Calculated properties

PBEsol gives GaRh4Y2B3C2 (space group Amm2) (remark: doubtful: the cell and its end members may not have kept one structure) a mixing energy relative to YRh2B2C and YRh2Ga2C in the I4/mmm structure of 62.26 meV per atom. HSE06 predicts that MgPbF6 (space group Fm-3m) has a mass per unit volume of 4.346 g/cm3, an average nearest-neighbour interatomic distance of 1.994 Å, a lattice parameter a of 8.083 Å and an average distance from the Pb site to its 6 nearest neighbors of 2.056 Å. LDA gives ZrHfS2Te2 (space group P-3m1) (+1.5% equibiaxial strain in (0001)) (remark: doubtful) an energy difference ΔE with respect to the unstrained lattice of 2.934 meV per atom. r2SCAN+SOC predicts that HfNb2MoC4 (space group P2/m) has a D(E) averaged from about 0.2 eV below to about 0.2 eV above EF of 0.327 states/eV per atom. HSE06 predicts that chalcopyrite GaAgSe2 (at 1.5 GPa) has a calculated Eg (direct) of 1.455 eV. Experiment gives GaAgSe2 (chalcopyrite, I-42d) at ambient pressure a band gap of 1.83 eV (300 K). PET-OMat-S (machine-learned potential) predicts that Ni5Co2Fe (space group P2/m) has a ΔHf of -0.02 eV per atom. PET-OMat-S (machine-learned potential) predicts that InAl2GaP2Bi2 (space group Amm2) has a ΔHf of -0.09 eV per atom. HISS predicts that GaMnGe (space group P4/nmm) (-3.6% equibiaxial strain in (100)) has a calculated energy band gap of 0.00 eV.